Compound & Space group & System & Functional & Remark & Result \\
\hline
PrZn3WN5 & P2_1 & - & DFT-r2SCAN & - & heat of formation -0.59 eV per atom \\
CuSn2O3 & P-1 & - & r2SCAN+rVV10 & - & crystal density 6.26 g cm⁻³; formation energy with respect to competing phases 293 meV/atom; cohesive energy 4.44 eV per atom \\
Sc2V5Co6Sb7 & I-4m2 & (001) surface & DFT-PBEsol & - & work function Φ 3.07 eV \\
Mn2CuAl3 & C2/m & - & DFT-r2SCAN & - & compression modulus 107 GPa \\
Sr2SiSe4 & P2_1 & - & the learned potential PET-MAD, at its own relaxed structure and not DFT's & - & MLIP-relaxed volume 28.19 Å³ per atom; E_f (MLIP energies, MLIP-relaxed geometries) -1.627 eV per atom; MLIP energy above competing phases (MLIP-relaxed structures) -28 meV/atom \\
Ag3ScZrTe5 & C2/m & - & r2SCAN+rVV10 & - & heat of formation -0.61 eV per atom \\
NiPd6B & R-3 & u: 4.0, double counting: fixed, bands: pbesol, kelvin: 600 & PBEsol+DMFT at 600 K with U = 4 eV and a fixed double counting, paramagnetic & - & gap in the paramagnetic DMFT spectral function 0.0 eV; DMFT mass enhancement 1.70; linear specific-heat coefficient γ (DMFT, per f.u.) 30.7 mJ/(mol K²); maximum single-axis long-lived local moment of the paramagnetic phase from DMFT 0.70 μ_B; largest instantaneous local magnetic moment along one axis from DMFT 1.11 μ_B \\
BaNiTiO4 & P-1 & - & r2SCAN+U & - & volume per atom 12.4 Å³ per atom \\
HfNi4As4 & P-6m2 & - & r2SCAN+rVV10 & - & crystal density 8.96 g cm⁻³; formation energy with respect to competing phases 94 meV/atom; cohesive energy 4.72 eV per atom; density of states at the Fermi energy 0.48 per eV per atom \\
CoPtGa2Te6 & P-3m1 & - & r2SCAN+rVV10 & - & heat of formation -0.32 eV per atom \\
Pd2Sn & Pnma & - & DFT-r2SCAN & - & net spin moment 0.00 μ_B/atom \\
Pb7C2 & P2_1/m & - & DFT-r2SCAN & - & crystal density 9.81 g cm⁻³; formation energy with respect to competing phases 28 meV/atom; cohesive energy 3.86 eV per atom; density of states at the Fermi energy 0.39 per eV per atom \\
CrNi8Si2 & Immm & double counting: fixed, bands: pbesol, kelvin: 600 & PBEsol+DMFT at 600 K with a fixed double counting & - & magnetic-ion contribution to the states at the poorer edge of the DMFT gap (0 if there is no gap or a wide band sets it) 0.00 % \\
Cs12BaI14 & R-3 & - & DFT-r2SCAN & - & net spin moment 0.00 μ_B/atom \\
pyrochlore terbium ruthenate & - & - & DFT-r2SCAN & - & heat of formation -2.47 eV per atom \\
wurtzite silver bromide & P6_3mc & - & DFT-r2SCAN & - & net spin moment 0.00 μ_B/atom \\
LiZrON & Pmmn & - & r2SCAN+rVV10 & - & formation energy with respect to competing phases 21 meV/atom \\
Sr4TiV3O12 & Im-3m & - & DFT-r2SCAN & - & heat of formation -3.14 eV per atom \\
MnPdPt & Pm & (201) surface & DFT-r2SCAN & - & surface energy γ 1.88 J/m2 \\
ScGaO3 & P63/mmc & no spin & DFT-r2SCAN & - & heat of formation -2.96 eV per atom \\
ScSbF6 & Ama2 & - & r2SCAN+rVV10 & - & calculated E_g (direct) 5.41 eV \\
NiIr2O5 & Cm & - & r2SCAN+U & the magnetic order is undecided & net spin moment 0.00 μ_B/atom \\
Bi2CuAlS5 & P21/m & - & r2SCAN+rVV10 & - & net spin moment 0.00 μ_B/atom \\
Cs7Co7O16 & P-43m & - & r2SCAN+U & - & volume per atom 20.2 Å³ per atom \\